Q: What does rev-vdW-DF2//r²SCAN+rVV10 give for BH₃ on hydroxylated α-Al₂O₃(0001) with 15.3 bridging OH per nm² (coverage 0.73 per nm², intact) (remark: not checked against measurements)?
A: The adsorption energy (against half a free B2H6 molecule) is -0.61 eV.

Task: estimate the r²SCAN+rVV10 result for AlMe2Cl adsorbed on GaN(0001), with H on three in four of the top Ga atoms (coverage 0.95 per nm², intact) (remark: not checked against measurements; the slab has an unscreened polarization field; a bond of the surface opens).
Answer: adsorption energy (against half a free [AlMe2Cl]2 molecule) -1.22 eV

Q: What does HSE06-D3//r²SCAN+rVV10 give for TMA adsorbed on Ge(100)-(2×1) with one Cl on each dimer atom (coverage 0.78 per nm², intact) (remark: not checked against measurements; at best metastable, as a reacted form is lower in r2SCAN+rVV10)?
A: The adsorption energy (against half a free Al2Me6 molecule) is 0.08 eV.

Task: estimate the RPBE-D3//r²SCAN+rVV10 result for AlMe2Cl adsorbed on α-quartz SiO2(0001) with 9.7 geminal silanols per nm² (coverage 0.70 per nm², intact) (remark: the same calculation in r2SCAN+rVV10 missed its lab check).
Answer: adsorption energy (against half a free [AlMe2Cl]2 molecule) -0.41 eV

Task: estimate the RPBE on rescaled rev-vdW-DF2 geometries result for S_ad on the (111) face of Al (2.0 S atoms/nm², most stable site) (remark: the same calculation in rev-vdW-DF2 missed its lab check on pure metals).
Answer: adsorption energy (S taken from gaseous H2S minus H2, negative if exothermic) -1.45 eV

Q: What does r²SCAN+rVV10 give for AlCl3 adsorbed on hydroxylated monoclinic HfO2(001), with 7.6 bridging OH per nm² (coverage 0.95 per nm², intact) (remark: not checked against measurements; at best metastable, as a reacted form is lower in r2SCAN+rVV10)?
A: The adsorption energy (against half a free Al2Cl6 molecule) is -2.10 eV.

Task: estimate the rev-vdW-DF2 result for AlMe2Cl adsorbed on Co(0001), with a full layer of H in fcc hollows (coverage 1.19 per nm², intact) (remark: not checked against measurements).
Answer: adsorption energy (against half a free [AlMe2Cl]2 molecule) 0.15 eV

Task: estimate the rev-vdW-DF2 result for H_ad on the (110) face of Cu (1.8 H atoms/nm², most stable site) (remark: this method missed its lab check on pure metals).
Answer: adsorption energy (H taken from gaseous ½ H2, negative if exothermic) -0.08 eV

Task: estimate the rev-vdW-DF2 on r²SCAN+rVV10 geometries result for one Ne atom on free-standing graphene with a divacancy (remark: r2SCAN+rVV10 missed its lab check on the few such cases measured).
Answer: adsorption energy (in its physisorption well, negative if bound) -0.039 eV

Q: What does rev-vdW-DF2//r²SCAN+rVV10 give for AlMe2Cl adsorbed on AlN(0001), with three F for every four top Al atoms (coverage 1.00 per nm², intact) (remark: not checked against measurements; the slab has an unscreened polarization field; at best metastable, as a reacted form is lower in r2SCAN+rVV10; a bond of the surface opens)?
A: The adsorption energy (against half a free [AlMe2Cl]2 molecule) is -2.17 eV.

Task: estimate the r²SCAN+rVV10 on rescaled rev-vdW-DF2 geometries result for atomic N on the Al-terminated θ-CuAl2(001) surface (1.4 N atoms/nm², most stable site) (remark: the same calculation in rev-vdW-DF2 missed its lab check on pure metals).
Answer: adsorption energy (N taken from gaseous NH3 minus 3/2 H2, negative if exothermic) -0.62 eV

Task: estimate the r²SCAN+rVV10 on rescaled rev-vdW-DF2 geometries result for N_ad on the (111) face of Mo (1.9 N atoms/nm², most stable site) (remark: the same calculation in rev-vdW-DF2 missed its lab check on pure metals).
Answer: adsorption energy (N taken from gaseous NH3 minus 3/2 H2, negative if exothermic) -0.62 eV

Q: What does HSE06-D3(BJ) on r²SCAN+rVV10 geometries give for one Cl2 molecule on free-standing graphene with a six-atom hole (one ring) whose 6 rim atoms are replaced by O (remark: r2SCAN+rVV10 missed its lab check on the few such cases measured)?
A: The adsorption energy (in its physisorption well, negative if bound) is -0.248 eV and the energy relative to the free gas (in its well within the opening) is 0.214 eV.

Q: What does RPBE-D3//r²SCAN+rVV10 give for AlMe3 adsorbed on GaAs(100)-(2×2), ending in As-S pairs (coverage 0.78 per nm², intact) (remark: not checked against measurements; at best metastable, as a reacted form is lower in r2SCAN+rVV10)?
A: The adsorption energy (against half a free Al2Me6 molecule) is -0.47 eV.

Q: What does ωB97M-V//r²SCAN+rVV10 give for AlCl₃ on the fully Si–Cl terminated Si(111) surface (coverage 0.87 per nm², intact) (remark: not checked against measurements)?
A: The adsorption energy (against half a free Al2Cl6 molecule) is 0.28 eV.

Task: estimate the r²SCAN+rVV10 result for the reaction Sb2(g) → Sb2* (adsorption of a growth species) on clean Si(001)-2×1, with its top layer of Ge (2.36 nm² cell) (remark: not checked against measurements).
Answer: adsorption energy (negative if bound) -3.69 eV

Q: What does HSE06-D3(BJ) on r²SCAN+rVV10 geometries give for one Ar atom on free-standing monolayer h-BN with a single N vacancy (the relaxed defect's two sides differ, and one is called the upper) (remark: r2SCAN+rVV10 missed its lab check on the few such cases measured)?
A: The adsorption energy (in its physisorption well on the upper side, negative if bound) is -0.102 eV.

Q: What does RPBE-D3(0) on r²SCAN+rVV10 geometries give for one HF molecule on free-standing monolayer h-BN with a ten-atom hole (two fused rings) whose 8 rim atoms each carry one H (the relaxed defect's two sides differ, and one is called the upper) (remark: r2SCAN+rVV10 missed its lab check on the few such cases measured)?
A: The adsorption energy (in its physisorption well on the upper side, negative if bound) is -0.330 eV.

Task: estimate the BEEF-vdW on rescaled rev-vdW-DF2 geometries result for atomic N on the Ir(111) surface (1.7 N atoms/nm², most stable site) (remark: the same calculation in rev-vdW-DF2 missed its lab check on pure metals).
Answer: adsorption energy (N taken from gaseous NH3 minus 3/2 H2, negative if exothermic) 0.73 eV

Task: estimate the ωB97M-V//r²SCAN+rVV10 result for AlMe3 adsorbed on InP(100)-(2×2), ending in P dimers with one H each (coverage 0.72 per nm², intact) (remark: not checked against measurements; at best metastable, as a reacted form is lower in r2SCAN+rVV10).
Answer: adsorption energy (against half a free Al2Me6 molecule) -0.65 eV

Task: estimate the HSE06-D3//r²SCAN+rVV10 result for AlMe2Cl adsorbed on hydroxylated tetragonal SrTiO3(001), SrO-ended, with 3.3 OH that bridge two Sr and 3.3 lattice OH per nm² (coverage 0.83 per nm², intact) (remark: not checked against measurements; partly dissociated, with a bond stretched by over 18%; the real surface's reconstruction is left out; the surface is metastable, as it has a lower form).
Answer: adsorption energy (against half a free [AlMe2Cl]2 molecule) -2.62 eV

Q: What does r²SCAN+rVV10 give for one H2 molecule on free-standing monolayer 1H-MoS2 with two S vacancies, one in each face and as close as they can be (remark: r2SCAN+rVV10 missed its lab check on the few such cases measured; the molecule can also react with the sheet)?
A: The adsorption energy (in its physisorption well, negative if bound) is -0.064 eV.

Task: estimate the RPBE-D3(0) on r²SCAN+rVV10 geometries result for one He atom on free-standing graphene with a six-atom hole (one ring) (remark: r2SCAN+rVV10 missed its lab check on the few such cases measured).
Answer: adsorption energy (in its physisorption well, negative if bound) -0.028 eV

Q: What does r²SCAN+rVV10 give for AlCl3 adsorbed on fluorinated bixbyite In2O3(111), with 3.4 bridging F per nm² (coverage 0.56 per nm², intact) (remark: not checked against measurements; a bond of the surface opens)?
A: The adsorption energy (against half a free Al2Cl6 molecule) is -2.14 eV.

Task: estimate the RPBE on rescaled rev-vdW-DF2 geometries result for atomic O on the stepped Ru(10-15) surface (1.0 O atoms/nm², most stable site) (remark: the same calculation in rev-vdW-DF2 missed its lab check on pure metals).
Answer: adsorption energy (O taken from gaseous H2O minus H2, negative if exothermic) -0.55 eV

Task: estimate the r²SCAN+rVV10 result for AlMe2Cl adsorbed on hydroxylated bixbyite Y2O3(111), with 3.1 bridging OH per nm² (coverage 0.52 per nm², intact) (remark: not checked against measurements).
Answer: adsorption energy (against half a free [AlMe2Cl]2 molecule) -2.66 eV

Q: What does HSE06-D3//r²SCAN+rVV10 give for AlMe3 adsorbed on hydroxylated hexagonal La2O3(0001), with 10.0 OH per nm² (coverage 0.83 per nm², intact) (remark: not checked against measurements; one of several forms of this termination; the surface is metastable, as it has a lower form; a bond of the surface opens)?
A: The adsorption energy (against half a free Al2Me6 molecule) is -1.88 eV.

Q: What does HSE06-D3(BJ) on r²SCAN+rVV10 geometries give for one Ne atom on free-standing monolayer 1H-WS2 with one S vacancy in the upper face (remark: r2SCAN+rVV10 missed its lab check on the few such cases measured)?
A: The adsorption energy (in its physisorption well on the upper side, negative if bound) is -0.054 eV.